Simulation summary

Calculations on V3GeSi5 [I4mm, #107] with SevenNet-l3i5 (machine-learned potential) yield a softest optical mode frequency at q = 0 (negative if unstable) of 105.9 1/cm.

Calculations on BeTe [F-43m] (+1.6% biaxial strain in the (111) plane) with LDA+SOC yield an electron effective mass m* of 0.36 m0.

With r2SCAN meta-GGA, we obtain for MgHg5S6 [R32] a harmonic average of the effective mass of holes over crystal directions of 0.647 m0.

With G0W0+BSE, we obtain for LiN3 [R-3m, #166] (shear strain of +2.25% between the [0001] and [1-100] directions) a lowest direct exciton binding energy of 3.188 eV and an index of refraction n at a wavelength of 589 nm accounting for electron-hole attraction of 1.698.

With SevenNet-0 (machine-learned potential), we obtain for SrMnGa [P4/nmm] a softest optical mode frequency at q = 0 (negative if unstable) of 70.62 1/cm.

With RPA@r²SCAN, we obtain for AuNi8CuSn2 [P3m1] a formation energy per atom of -0.04 eV atom⁻¹.

With GW (G0W0@r²SCAN), we obtain for NiSe5SF2 [P1, #1] (remark: doubtful: the step to a band edge, which was taken from another method's bands, may not hold here) a calculated lowest direct band-gap energy E_dir of 1.823 eV.

With SevenNet-l3i5 (machine-learned potential), we obtain for Na4TaNb3N8 [P-4] a compression modulus of 69 GPa.